Calculated properties

LiPaUO₆ in C2/m, monoclinic / r2SCAN meta-GGA / density: 8.67 g/cm³ / energy above competing phases: 31 meV/atom / cohesive energy: 6.71 eV/atom
Na₃V₂Mn₂H₁₂ in P4̄, tetragonal / r2SCAN+rVV10 / density: 2.48 g/cm³ / energy above competing phases: 105 meV/atom / cohesive energy: 2.66 eV/atom / states at Fermi level: 0.29 per eV per atom
NiBe₃O in P4̄m2, tetragonal / DFT (PBEsol) / density: 4.31 g/cm³ / energy above competing phases: 57 meV/atom / states at Fermi level: 0.26 per eV per atom
SrMo₂O₄ in P1̄, triclinic / r2SCAN+rVV10 / density: 6.37 g/cm³ / energy above competing phases: 57 meV/atom / cohesive energy: 5.99 eV/atom
PrEuTiO₄ in P2₁, monoclinic / r2SCAN+U / density: 6.88 g/cm³ / energy above competing phases: 30 meV/atom
delafossite CuAlO2 in R-3m / r2SCAN+U / density: 5.12 g/cm³ / energy above competing phases: -43 meV/atom [experiment: density = 5.06 g/cm³ (delafossite)]
Fe4Ga2O9 in C2/m / r2SCAN meta-GGA / density: 5.15 g/cm³ / energy above competing phases: 45 meV/atom / cohesive energy: 5.10 eV/atom
Sr₂Bi₂O₇ in Imma, orthorhombic / r2SCAN+rVV10 / density: 7.10 g/cm³ / energy above competing phases: -58 meV/atom / cohesive energy: 4.57 eV/atom